Calculated properties

GGA-PBE predicts that NaSb(BF4)F3 (P1, no. 1) has a volumetric mass density of 2.46 g/cm³ and a cohesion energy of 4.48 eV/atom. r²SCAN gives Ca2ThMn4Ge4 (I4/mmm, no. 139) a volumetric mass density of 6.18 g/cm³, a formation energy with respect to competing phases of 15 meV/atom, a cohesion energy of 4.10 eV/atom and a density of states at the Fermi level of 0.30 per eV per atom. GGA-PBE predicts that Mg2(OH)3Cl (R-3m, no. 166) has a volumetric mass density of 2.20 g/cm³, a formation energy with respect to competing phases of -49 meV/atom and a cohesion energy of 4.09 eV/atom. r²SCAN predicts that LiTlAlF6 (P-31c, no. 163) has a volumetric mass density of 5.20 g/cm³, a formation energy with respect to competing phases of 83 meV/atom and a cohesion energy of 4.42 eV/atom. r²SCAN+U predicts that Mn2(CO3)(SO3) (R3) has a volumetric mass density of 3.73 g/cm³. r²SCAN predicts that Ba3HfRe2O9 (P4/mmm, no. 123) has a volumetric mass density of 8.91 g/cm³ and a cohesion energy of 6.23 eV/atom. r²SCAN+D4 predicts that SeO3Cl2 (Cm, no. 8) has a volumetric mass density of 2.34 g/cm³ and a formation energy with respect to competing phases of 212 meV/atom. r²SCAN gives FrSb3F10 (C2/m, no. 12) a volumetric mass density of 4.61 g/cm³ and a formation energy with respect to competing phases of 69 meV/atom. r²SCAN gives Ti3Cu4 (I4/mmm, no. 139) a volumetric mass density of 6.89 g/cm³, a formation energy with respect to competing phases of -3 meV/atom, a cohesion energy of 4.37 eV/atom and a density of states at the Fermi level of 0.35 per eV per atom. r²SCAN gives Ba2Bi2Nb3O12 (I4/mmm, no. 139) a volumetric mass density of 7.28 g/cm³, a formation energy with respect to competing phases of 49 meV/atom, a cohesion energy of 5.90 eV/atom and a density of states at the Fermi level of 0.10 per eV per atom. r²SCAN predicts that Hf5Ni4Rh2As6 (P1, no. 1) has a volumetric mass density of 9.83 g/cm³, a formation energy with respect to competing phases of 42 meV/atom and a cohesion energy of 5.46 eV/atom. r²SCAN predicts that ScMg2Ni6B2P (R-3m) has a volumetric mass density of 5.98 g/cm³, a formation energy with respect to competing phases of 33 meV/atom, a cohesion energy of 4.79 eV/atom and a density of states at the Fermi level of 0.44 per eV per atom.